Computed values

Crystal & Symmetry & Functional & Bulk modulus [GPa] \\
\hline
ordered SrSe₀.₂₅Te₀.₇₅ & Cmmm & CAM-B3LYP & 37 \\
WC-type ZrSe & - & GGA-PBEsol & 131 \\
Cd₂ZnS₂Te & P3m1 & HSE & 52 \\
CuGe₂Sb₃ & Imm2 & GGA-PBEsol & 57 \\
ordered Ba₁.₅Sr₀.₅SnS₄ & C2 & MACE-MPA-0 (machine-learned potential) & 28 \\
MgTiRhGa & F4̄3m & r²SCAN & 143 \\
Ti₃Ni₂Ga & P4/mmm & GGA-PBEsol & 150 \\
Ti4Te3Se & C2 & HSE & 109 \\
BaPtAl₂ & R3m & GGA-PBEsol & 62 \\
ordered Mg₀.₆Hg₀.₄Se₀.₆Te₀.₄ & Cm & r²SCAN & 44 \\
W₇Ru & C2/m & GGA-PBEsol & 322 \\
Ag₃Sb₁₁ & Cm & GGA-PBEsol & 31 \\